{"formula": "Mo-doped ZnO (P63mc, 6.25% of Zn sites substituted, 2.6×10²¹ cm⁻³)", "case": "supercell with periodic neutral dopants, lattice constants from r2SCAN for the undoped host, m site, no spin-orbit", "xc": "TASK on r2SCAN geometries", "remark": "not checked against measurements; another form is close in energy, and other methods may prefer it; dopant states pin the Fermi level, so the carrier count is an estimate", "mean energy of the second-lowest majority-spin Mo d level in the conduction band (above the valence band edge) [eV]": 4.05, "bottom of the second-lowest majority-spin Mo d level in the conduction band (above the valence band edge) [eV]": 3.51, "top of the second-lowest majority-spin Mo d level in the conduction band (above the valence band edge) [eV]": 4.63, "filling of the second-lowest majority-spin Mo d level in the conduction band [%]": 0.0, "share on Mo of the second-lowest majority-spin Mo d level in the conduction band [%]": 54}